Calculated properties

r²SCAN run on LiCdInS2 in P3m1 finished: D_calc = 4.24 g cm⁻³
r²SCAN run on CeGaSbO6 in P312, No. 149 finished: D_calc = 6.31 g cm⁻³, energy above the convex hull of competing phases = 46 meV per atom, cohesive energy (E_coh) = 5.33 eV per atom
r²SCAN run on V6Al2H3 in R32, No. 155 finished: D_calc = 5.14 g cm⁻³, cohesive energy (E_coh) = 4.10 eV per atom, DOS at EF = 0.68 per eV per atom
optB86b-vdW run on MgAl2As2Se4 in P-3m1, No. 164 finished: D_calc = 4.09 g cm⁻³, energy above the convex hull of competing phases = 52 meV per atom
r²SCAN run on TiWAl6 in P4/mmm, No. 123 finished: D_calc = 5.40 g cm⁻³, energy above the convex hull of competing phases = 5 meV per atom, cohesive energy (E_coh) = 4.59 eV per atom, DOS at EF = 0.25 per eV per atom
r²SCAN run on LiAgAl2 in Fm-3m, No. 225 finished: D_calc = 4.53 g cm⁻³, energy above the convex hull of competing phases = 61 meV per atom, DOS at EF = 0.21 per eV per atom
r²SCAN run on Cu3NbS4 in I-42m, No. 121 finished: D_calc = 4.58 g cm⁻³, cohesive energy (E_coh) = 4.40 eV per atom
GGA-PBEsol run on HgSO4 in Pmn2_1, No. 31 finished: D_calc = 6.39 g cm⁻³; vs experimental value: density 6.47 g/cm³ (rhombic, 293 K)
r²SCAN run on ThAuSi in P-6m2 finished: D_calc = 11.36 g cm⁻³, energy above the convex hull of competing phases = -27 meV per atom, cohesive energy (E_coh) = 5.53 eV per atom, DOS at EF = 0.76 per eV per atom
vdW-DF3-opt2 run on PbAsTe in P-3m1, No. 164 finished: D_calc = 7.50 g cm⁻³, energy above the convex hull of competing phases = 173 meV per atom, DOS at EF = 0.13 per eV per atom
r²SCAN run on TaMoS in P4/nmm, No. 129 finished: D_calc = 9.96 g cm⁻³, cohesive energy (E_coh) = 6.07 eV per atom, DOS at EF = 0.731 per eV per atom
GGA-PBE run on Rh3Pd3AsTe2 in P-62m, No. 189 finished: D_calc = 10.46 g cm⁻³, energy above the convex hull of competing phases = 66 meV per atom, cohesive energy (E_coh) = 4.31 eV per atom, DOS at EF = 0.83 per eV per atom
r²SCAN run on Sn2O3 in P2_1/c, No. 14 finished: D_calc = 6.18 g cm⁻³, energy above the convex hull of competing phases = 10 meV per atom, cohesive energy (E_coh) = 4.68 eV per atom
r²SCAN run on Sc2AlB6 in P6/mmm, No. 191 finished: D_calc = 3.55 g cm⁻³, energy above the convex hull of competing phases = 71 meV per atom, cohesive energy (E_coh) = 6.04 eV per atom, DOS at EF = 0.23 per eV per atom
r²SCAN run on LaAlSn in P-6m2 finished: D_calc = 5.88 g cm⁻³, energy above the convex hull of competing phases = 12 meV per atom, cohesive energy (E_coh) = 4.27 eV per atom, DOS at EF = 0.17 per eV per atom
r²SCAN+D4 run on Hg2SbF7 in P2/m, No. 10 finished: D_calc = 6.16 g cm⁻³, energy above the convex hull of competing phases = 8 meV per atom
r²SCAN run on Li4MgGa in P6/mmm, No. 191 finished: D_calc = 1.97 g cm⁻³, energy above the convex hull of competing phases = 2 meV per atom, cohesive energy (E_coh) = 1.99 eV per atom, DOS at EF = 0.34 per eV per atom
r²SCAN run on CaGa2H2 in P-3m1, No. 164 finished: D_calc = 4.23 g cm⁻³, energy above the convex hull of competing phases = -30 meV per atom, cohesive energy (E_coh) = 2.93 eV per atom, DOS at EF = 0.04 per eV per atom
r²SCAN+rVV10 run on KPb3SbTe5 in C2/m, No. 12 finished: D_calc = 6.77 g cm⁻³, energy above the convex hull of competing phases = 14 meV per atom, cohesive energy (E_coh) = 3.08 eV per atom
GGA-PBE run on NdCuOTe in P4/nmm, No. 129 finished: D_calc = 7.24 g cm⁻³, energy above the convex hull of competing phases = 25 meV per atom
r²SCAN run on LiBe3AlS5 in P2_1, No. 4 finished: D_calc = 2.25 g cm⁻³, energy above the convex hull of competing phases = 44 meV per atom, cohesive energy (E_coh) = 4.41 eV per atom
r²SCAN run on Lu2Ni2Al in Immm, No. 71 finished: D_calc = 9.39 g cm⁻³, energy above the convex hull of competing phases = -14 meV per atom, cohesive energy (E_coh) = 4.89 eV per atom, DOS at EF = 0.53 per eV per atom
r²SCAN+rVV10 run on BaIr2P2 in I4/mmm, No. 139 finished: D_calc = 9.83 g cm⁻³, energy above the convex hull of competing phases = 22 meV per atom, cohesive energy (E_coh) = 5.87 eV per atom, DOS at EF = 0.48 per eV per atom
r²SCAN+rVV10 run on CdIn2I4 in P2_1, No. 4 finished: D_calc = 5.07 g cm⁻³, energy above the convex hull of competing phases = 40 meV per atom, cohesive energy (E_coh) = 2.34 eV per atom
r²SCAN+rVV10 run on GaNbF6 in R-3, No. 148 finished: D_calc = 4.01 g cm⁻³, energy above the convex hull of competing phases = 82 meV per atom, cohesive energy (E_coh) = 4.85 eV per atom
r²SCAN+rVV10 run on CaHf2Se4 in P2/m, No. 10 finished: D_calc = 7.06 g cm⁻³, energy above the convex hull of competing phases = 66 meV per atom, cohesive energy (E_coh) = 5.43 eV per atom, DOS at EF = 0.37 per eV per atom
r²SCAN run on CdSnF4 in Aem2, No. 39 finished: D_calc = 5.62 g cm⁻³, energy above the convex hull of competing phases = 28 meV per atom, cohesive energy (E_coh) = 3.73 eV per atom
r²SCAN run on LaBiO3 in P2_1/c, No. 14 finished: D_calc = 7.62 g cm⁻³, energy above the convex hull of competing phases = 71 meV per atom, cohesive energy (E_coh) = 5.41 eV per atom
r²SCAN run on Zn4TeI6 in F-43m, No. 216 finished: D_calc = 4.30 g cm⁻³, energy above the convex hull of competing phases = 12 meV per atom, cohesive energy (E_coh) = 2.10 eV per atom
r²SCAN run on TaO(AsO4) in P4/n finished: D_calc = 6.43 g cm⁻³, energy above the convex hull of competing phases = 6 meV per atom, cohesive energy (E_coh) = 5.79 eV per atom
r²SCAN+D4 run on ScO(OH) in P6_3mc, No. 186, without spin polarization finished: D_calc = 3.10 g cm⁻³; vs experimental value: ScO(OH) (orthorhombic, Cmcm): density 3020 kg/m³
r²SCAN run on cubic LaTiO3 finished: D_calc = 6.37 g cm⁻³, DOS at EF = 0.41 per eV per atom